Computed values

crystal; symmetry; theory; result
Dy; R-3m; r²SCAN; "imaginary dielectric function ε_2 (interband only) at 0.5 eV 50; imaginary dielectric function ε_2 (interband only) at 0.75 eV 32; imaginary dielectric function ε_2 (interband only) at 1 eV 29; imaginary dielectric function ε_2 (interband only) at 1.25 eV 28; imaginary dielectric function ε_2 (interband only) at 1.5 eV 26; imaginary dielectric function ε_2 (interband only) at 2 eV 19"
cubic copper magnesium oxide (CuMg3O4); Pm-3m; r²SCAN; "imaginary dielectric function ε_2 (interband only) at 3 eV 0.14; imaginary dielectric function ε_2 (interband only) at 5 eV 0.49"
orthorhombic intermetallic ZrTaMo2; Imm2; r²SCAN; "imaginary dielectric function ε_2 (interband only) at 3 eV 22; imaginary dielectric function ε_2 (interband only) at 5 eV 16"
monoclinic intermetallic Ca2PdAu; P21/m; r²SCAN; "imaginary dielectric function ε_2 (interband only) at 0.5 eV 20; imaginary dielectric function ε_2 (interband only) at 0.75 eV 17; imaginary dielectric function ε_2 (interband only) at 1 eV 13; imaginary dielectric function ε_2 (interband only) at 1.25 eV 15; imaginary dielectric function ε_2 (interband only) at 1.5 eV 20; imaginary dielectric function ε_2 (interband only) at 2 eV 16"
Bi5Rh2O12; C2/m; r²SCAN; "imaginary dielectric function ε_2 (interband only) at 3 eV 3.2; imaginary dielectric function ε_2 (interband only) at 5 eV 7.2"
HfZrNb2; Cmm2; r²SCAN; "imaginary dielectric function ε_2 (interband only) at 0.5 eV 142; imaginary dielectric function ε_2 (interband only) at 0.75 eV 81; imaginary dielectric function ε_2 (interband only) at 1 eV 45; imaginary dielectric function ε_2 (interband only) at 1.25 eV 30; imaginary dielectric function ε_2 (interband only) at 1.5 eV 18; imaginary dielectric function ε_2 (interband only) at 2 eV 12"
tetragonal intermetallic MgFe2Rh3; P4/mmm; r²SCAN; "imaginary dielectric function ε_2 (interband only) at 3 eV 20; imaginary dielectric function ε_2 (interband only) at 5 eV 5.8"
orthorhombic intermetallic CaAg; Pnma; r²SCAN; "imaginary dielectric function ε_2 (interband only) at 3 eV 2.8; imaginary dielectric function ε_2 (interband only) at 5 eV 2.7"
trigonal intermetallic SrMgPt2Zn2; P-3m1; r²SCAN; "imaginary dielectric function ε_2 (interband only) at 3 eV 12; imaginary dielectric function ε_2 (interband only) at 5 eV 3.8"
hexagonal FeSn; -; r²SCAN; "imaginary dielectric function ε_2 (interband only) at 0.5 eV 66; imaginary dielectric function ε_2 (interband only) at 0.75 eV 47; imaginary dielectric function ε_2 (interband only) at 1 eV 37; imaginary dielectric function ε_2 (interband only) at 1.25 eV 27; imaginary dielectric function ε_2 (interband only) at 1.5 eV 18; imaginary dielectric function ε_2 (interband only) at 2 eV 15"
orthorhombic intermetallic La2AgAu; Pmn21; r²SCAN; "imaginary dielectric function ε_2 (interband only) at 3 eV 7.3; imaginary dielectric function ε_2 (interband only) at 5 eV 5.8"
tetragonal intermetallic MgCu5In2; P4/mmm; r²SCAN; "imaginary dielectric function ε_2 (interband only) at 0.5 eV 34; imaginary dielectric function ε_2 (interband only) at 0.75 eV 11; imaginary dielectric function ε_2 (interband only) at 1 eV 4.6; imaginary dielectric function ε_2 (interband only) at 1.25 eV 2.3; imaginary dielectric function ε_2 (interband only) at 1.5 eV 1.6; imaginary dielectric function ε_2 (interband only) at 2 eV 12"
tetragonal intermetallic MgRh2Zn; P4/mmm; r²SCAN; "imaginary dielectric function ε_2 (interband only) at 0.5 eV 67; imaginary dielectric function ε_2 (interband only) at 0.75 eV 29; imaginary dielectric function ε_2 (interband only) at 1 eV 15; imaginary dielectric function ε_2 (interband only) at 1.25 eV 10; imaginary dielectric function ε_2 (interband only) at 1.5 eV 9.4; imaginary dielectric function ε_2 (interband only) at 2 eV 9.3"
orthorhombic intermetallic YbPdGa2; Cmcm; r²SCAN; "imaginary dielectric function ε_2 (interband only) at 3 eV 11; imaginary dielectric function ε_2 (interband only) at 5 eV 7.9"
tetragonal intermetallic Ti2W2Rh; I4/mmm; r²SCAN; "imaginary dielectric function ε_2 (interband only) at 3 eV 19; imaginary dielectric function ε_2 (interband only) at 5 eV 15"
cubic Al; P4132; r²SCAN; "imaginary dielectric function ε_2 (interband only) at 0.5 eV 436; imaginary dielectric function ε_2 (interband only) at 0.75 eV 208; imaginary dielectric function ε_2 (interband only) at 1 eV 103; imaginary dielectric function ε_2 (interband only) at 1.25 eV 61; imaginary dielectric function ε_2 (interband only) at 1.5 eV 36; imaginary dielectric function ε_2 (interband only) at 2 eV 15"
VRuPt2; P4/mmm; r²SCAN; "imaginary dielectric function ε_2 (interband only) at 3 eV 24; imaginary dielectric function ε_2 (interband only) at 5 eV 6.9"
CuAg2ZnGa; Imm2; r²SCAN; "imaginary dielectric function ε_2 (interband only) at 3 eV 11; imaginary dielectric function ε_2 (interband only) at 5 eV 3.9"
tetragonal intermetallic CaPd8Zn4; I4/mmm; r²SCAN; "imaginary dielectric function ε_2 (interband only) at 0.5 eV 60; imaginary dielectric function ε_2 (interband only) at 0.75 eV 40; imaginary dielectric function ε_2 (interband only) at 1 eV 32; imaginary dielectric function ε_2 (interband only) at 1.25 eV 24; imaginary dielectric function ε_2 (interband only) at 1.5 eV 22; imaginary dielectric function ε_2 (interband only) at 2 eV 17"
monoclinic rubidium yttrium thorium sulfide (Rb3Y2ThS6); C2/m; r2SCAN+rVV10; "imaginary dielectric function ε_2 (interband only) at 3 eV 0.45; imaginary dielectric function ε_2 (interband only) at 5 eV 4.6"
MnPtCuZn; F-43m; r²SCAN; "imaginary dielectric function ε_2 (interband only) at 0.5 eV 72; imaginary dielectric function ε_2 (interband only) at 0.75 eV 63; imaginary dielectric function ε_2 (interband only) at 1 eV 44; imaginary dielectric function ε_2 (interband only) at 1.25 eV 28; imaginary dielectric function ε_2 (interband only) at 1.5 eV 18; imaginary dielectric function ε_2 (interband only) at 2 eV 17"
Sc2ZrTe4; C2/m; r2SCAN+rVV10; "imaginary dielectric function ε_2 (interband only) at 3 eV 10; imaginary dielectric function ε_2 (interband only) at 5 eV 8.2"
hexagonal Mg4Ru2GeSi; P-6m2; r²SCAN; "imaginary dielectric function ε_2 (interband only) at 0.5 eV 21; imaginary dielectric function ε_2 (interband only) at 0.75 eV 11; imaginary dielectric function ε_2 (interband only) at 1 eV 13; imaginary dielectric function ε_2 (interband only) at 1.25 eV 20; imaginary dielectric function ε_2 (interband only) at 1.5 eV 17; imaginary dielectric function ε_2 (interband only) at 2 eV 9.9"
monoclinic NaGeTeO5; C2/c; r²SCAN; "imaginary dielectric function ε_2 (interband only) at 0.5 eV 15; imaginary dielectric function ε_2 (interband only) at 0.75 eV 4.2; imaginary dielectric function ε_2 (interband only) at 1 eV 1.4; imaginary dielectric function ε_2 (interband only) at 1.25 eV 0.78; imaginary dielectric function ε_2 (interband only) at 1.5 eV 0.55; imaginary dielectric function ε_2 (interband only) at 2 eV 0.14"